DFT results

Compound; Symmetry; Theory; Formation energy [eV/atom]
In₄PN₂Sb; #6; LDA; 0.0